Computed values

Cs2Te (dicesium telluride) in #225 | the learned potential PET-MAD | relative energy ΔE of the lowest-energy competitor found (crystal = 0, both optimised only with a machine-learning force field) 13 meV/atom
Cs2OsO5 in #194 | the learned potential PET-MAD | relative energy ΔE of the lowest-energy competitor found (crystal = 0, both optimised only with a machine-learning force field) -25 meV/atom
LuSbO4 in #13 | the learned potential PET-MAD | relative energy ΔE of the lowest-energy competitor found (crystal = 0, both optimised only with a machine-learning force field) 14 meV/atom
GdRh2S in #63 | the learned potential PET-OMATPES | relative energy ΔE of the lowest-energy competitor found (crystal = 0, both optimised only with a machine-learning force field) -68 meV/atom
orthorhombic bismuth chromite | the learned potential PET-OMATPES | relative energy ΔE of the lowest-energy competitor found (crystal = 0, both optimised only with a machine-learning force field) 0.0 meV/atom
LaPaO4 in #141 | the learned potential PET-MAD | relative energy ΔE of the lowest-energy competitor found (crystal = 0, both optimised only with a machine-learning force field) -28 meV/atom